Simulation summary

## In2SnSe3 in P21/m
MS2 results
remark: doubtful: it includes the strain energy of another functional's geometry
formation energy: -0.37 eV atom⁻¹

## monoclinic Ag₈SbP₂ in C2/m
DFT (r2SCAN) results
formation energy: 0.12 eV atom⁻¹

## monoclinic BiIn₃Te₆ in P2₁/m, ultrathin sheet, 1 layer thick
MACE-MPA-0 (machine-learned potential) results
remark: doubtful: it includes the strain energy of another functional's geometry
formation energy: -0.24 eV atom⁻¹

## orthorhombic AgSeSTaO₇ in Ama2
MACE-MPA-0+D3(BJ) (machine-learned potential) results
formation energy: -1.61 eV atom⁻¹

## Ba4Ca2SnGeTe8 in C2/m
hybrid DFT (HSE06) results
formation energy: -1.46 eV atom⁻¹

## triclinic LaSeO₃F in P-1
DFT (LDA) results
remark: doubtful: it includes the strain energy of another functional's geometry
formation energy: -2.47 eV atom⁻¹

## monoclinic Ti₂PdPt in C2/m
DFT (r2SCAN) results
formation energy: -0.80 eV atom⁻¹

## monoclinic Ir₄Al₂InSn₃ in Pm
DFT-PBEsol results
formation energy: -0.38 eV atom⁻¹

## tetragonal V₃Mo₅ in P4/mmm
hybrid DFT (HSE06) results
formation energy: -0.15 eV atom⁻¹

## monoclinic NbW₄S₈Se₂ in Cm
rVV10 results
formation energy: -0.87 eV atom⁻¹

## monoclinic Nb₄Mo₃WB₄ in Cm
DFT (r2SCAN) results
formation energy: -0.56 eV atom⁻¹

## TaWSi4 in P4/mmm
DFT (r2SCAN) results
formation energy: -0.35 eV atom⁻¹

## Pb2SnMgTeS3 in P-1
PET-OMAD-S (machine-learned potential) results
formation energy: -0.61 eV atom⁻¹

## Ni3Sn2Sb in Cmcm
PET-OMat-S (machine-learned potential) results
formation energy: -0.27 eV atom⁻¹

## monoclinic Mo₃IrPt₂ in P2/m
r2SCAN+D3(BJ) results
formation energy: -0.37 eV atom⁻¹

## Ti2BiSb in P21
PET-MAD-S 1.6 (machine-learned potential) results
formation energy: -0.35 eV atom⁻¹

## tetragonal IrCo₂Al in P4/mmm
r2SCAN+rVV10 results
formation energy: -0.08 eV atom⁻¹

## orthorhombic Ta₃O₇F in Cmmm
hybrid DFT (HSE06) results
formation energy: -3.01 eV atom⁻¹

## monoclinic MgBiS₂Br in C2/m
PET-OMat-S (machine-learned potential) results
formation energy: -0.96 eV atom⁻¹

## monoclinic Ni₂CuTe₂S₄ in Cm
rVV10 results
formation energy: -0.20 eV atom⁻¹

## YBiO2Se in Cmcm
hybrid DFT (HSE06) results
formation energy: -2.08 eV atom⁻¹

## trigonal SrAg₂S₂ in P-3m1
hybrid DFT (HSE06) results
formation energy: -1.03 eV atom⁻¹

## SrAgO2 in C2/m
DFT (r2SCAN) results
formation energy: -1.69 eV atom⁻¹

## monoclinic RuRhCrFeP₄ in Pm
MACE-MPA-0 (machine-learned potential) results
formation energy: -0.56 eV atom⁻¹

## NaAlI4 in I-4
DFT (r2SCAN) results
formation energy: -1.18 eV atom⁻¹

## tetragonal Mg₄Sc₃TiRh₄Pt₄ in P-42m
PET-OMAD-S (machine-learned potential) results
formation energy: -0.89 eV atom⁻¹

## triclinic Os₂AlInO₈ in P-1
DFT-PBEsol results
remark: doubtful
formation energy: -1.54 eV atom⁻¹

## monoclinic Ti₈Co₆PdPt in P2/m
MACE-MPA-0 (machine-learned potential) results
formation energy: -0.43 eV atom⁻¹

## NbWTe4 in Cm, sheet, 1 layer
DFT (LDA) results
remark: doubtful: it includes the strain energy of another functional's geometry
formation energy: -0.12 eV atom⁻¹

## orthorhombic ScIn₃Cr₂O₁₂ in Amm2
DFT (r2SCAN) results
formation energy: -1.99 eV atom⁻¹

## Cs2CdGeS4 in I-4
rSCAN results
remark: doubtful: it includes the strain energy of another functional's geometry
formation energy: -1.00 eV atom⁻¹

## rhombohedral Yb₂PdIr₃ in R-3m
DFT-PBEsol results
remark: doubtful: two programs disagree under PBEsol
formation energy: -0.57 eV atom⁻¹